| Formula | Symmetry | Case | Theory | Result | experiment |
|---|---|---|---|---|---|
| zinc-blende CdS | #216 | point defect Ti(Cd), site fraction 1/16 | DD-RSH-CAM | calculated width of the largest electronic gap close to EF 1.441 eV; calculated gap between the highest occupied and lowest unoccupied levels 1.116 eV | undoped CdS (sphalerite, F-43m): band gap = 2.42 eV (298 K) |
| Ba₂SiO₄ | #11 | - | HSE06 | calculated width of the largest electronic gap close to EF 5.989 eV; calculated gap between the highest occupied and lowest unoccupied levels 5.989 eV | - |
| 2H-ScCuO₂ | #194 | point defect P(O), site fraction 1/16 | HSE06 | calculated width of the largest electronic gap close to EF 2.282 eV; total spin moment ms of the cell 1 μ_B; maximum local spin moment 0.288 μ_B | undoped ScCuO2 (phase not stated): optical gap = 3.3 eV |
| MgBeZnTe3 | P3m1 | neutral Te vacancy (next to 3 Be and 1 Zn), 24-atom cell | PBEsol | calculated width of the largest electronic gap close to EF 1.121 eV; calculated gap between the highest occupied and lowest unoccupied levels 1.121 eV | - |